Simulation summary

| formula | space group | theory | result |
|---|---|---|---|
| CuAl2O4 | I41/amd | HSE | electronic permittivity 3.57; refractive index 1.89; birefringence 0.014; reflectance below the gap 0.095; electronic polarisability 7.19 Å³ per formula unit |
| As2Mg | I4122 | r²SCAN | electronic permittivity 9.33; ionic permittivity 3.59; refractive index 3.06; birefringence 0.128; reflectance below the gap 0.257; electronic polarisability 12.7 Å³ per formula unit |
| AsRuSb | Pmn21 | r²SCAN | electronic permittivity 21.6; ionic permittivity 12.7; refractive index 4.64; birefringence 0.875; reflectance below the gap 0.417; electronic polarisability 12.0 Å³ per formula unit |
| La2CuTiO6 | P21/c | r2SCAN and HSE06 | electronic permittivity 4.94; ionic permittivity 30.5; refractive index 2.22; birefringence 0.044; reflectance below the gap 0.144; electronic polarisability 16.7 Å³ per formula unit |